BaBeSiO2F4 (space group P21) | r²SCAN | calculated density 3.60 g/cm³ | energy relative to the most stable decomposition products 41 meV per atom | atomization energy per atom 5.78 eV per atom
TiN | LDA | calculated density 5.66 g/cm³ | energy relative to the most stable decomposition products -85 meV per atom | total density of states (TDOS) at EF 0.39 per eV per atom [experimental value: density = 5.4 g/cm³ (face-centred cubic, 298 K)]
Ag8MgAl7O16 (space group R-3m), (01-12) surface | RPBE | adsorption energy of atomic oxygen at the GGA-RPBE level 3.13 eV | adsorption energy of OOH calculated with the RPBE functional 4.33 eV | RPBE adsorption energy of O relative to that of OOH -1.20 eV
NbSeS (space group P321) | rev-vdW-DF2 | heat of formation -1.0 eV per atom
rock-salt SrTe (space group Fm-3m) | r²SCAN | atomic volume 38 Å3/atom
LuCuO2 (space group R-3m) | an estimate of Ce³⁺'s light (r2SCAN+U ΔSCF and a learned potential's force constants) | estimated ΔE_Stokes(Ce³⁺) 0.36 eV | estimated FWHM of each of the two Ce³⁺ emission bands at 300 K 248 meV
Ni4TiGeRe4Te2O28 (space group P312) | r²SCAN | K0 50 GPa
Hf3AlB4 (space group P-6m2) | r²SCAN | atomic volume 12 Å3/atom
TbYSb2 (space group P-3m1), (01-11) surface plane | r2SCAN+rVV10 | E_surf 1.1 J m⁻²
Zn2Sc2O5 (space group R3m) | r²SCAN | calculated density 4.55 g/cm³ | energy relative to the most stable decomposition products 106 meV per atom | atomization energy per atom 5.57 eV per atom
Cu2MoTe4 (space group I-42m) | r2SCAN+rVV10 | net magnetization 0.0 μB per atom
MgTh2O2Te3 (space group I4/mmm) | HSE06 | computed electronic band gap 0.5 eV